Calculated properties

bare tungsten(110), reaction Hf(NMe2)4 → Hf(NMe2)3* + NMe2* (Hf(NMe2)4 = tetrakis(dimethylamido)hafnium) at a full inhibitor layer of dichlorodimethylsilane (bound by SiMe2Cl2 → SiC2H6* + 2 Cl*; 2.0 per nm²), 1.48 nm² cell, gas at 10 Pa
functional: transition-state theory on optB88-vdW//r2SCAN+rVV10
remark: not checked against measurements; the inhibitors move aside, over an unknown barrier; with estimated vibrations
log10 of the rate constant of the reaction from the adsorbed state in s⁻¹ (250 °C): 1.4

bare TiN(100), reaction [C4H7O2]* + Ru(tmm)(CO)3 → [C4H7O2]Ru(tmm)(CO)2* + CO (Ru(tmm)(CO)3 = tricarbonyl(trimethylenemethane)ruthenium) at a full inhibitor layer of butanoic acid (bound by nPrCOOH → C4H7O2* + ½ H2; 5.6 per nm²), 1.78 nm² cell, gas at 10 Pa
functional: transition-state theory on rev-vdW-DF2//r2SCAN+rVV10
remark: not checked against measurements; from a constrained structure, not a true saddle; its electronic state is in doubt; the final products' energy is unknown; with estimated vibrations
log10 of the net rate per site in s⁻¹, ignoring competing reactions (150 °C): -89.6
log10 of the net rate per site in s⁻¹, ignoring competing reactions (250 °C): -72.9
log10 of the net rate per site in s⁻¹, ignoring competing reactions (350 °C): -61.6